1. V6AlSb (Pm-3), -3% biaxial strain in the (111) plane: GGA-PBE lattice parameter along the a axis 4.851 Å, density 6.634 g/cm³, average nearest-neighbor distance 2.439 Å, minimum first-shell distance around Al 2.692 Å, longest Al bond length in the first coordination shell 2.698 Å, strain component in the direction normal to (111) 4.168 %
2. SnHfO4 (P-421m, #113), -1.5% uniaxial strain along [110]: r2SCAN meta-GGA lattice parameter along the a axis 4.753 Å, c-axis length 6.468 Å, density 8.210 g/cm³, average nearest-neighbor distance 2.051 Å, minimum first-shell distance around O 2.033 Å, longest O bond length in the first coordination shell 2.091 Å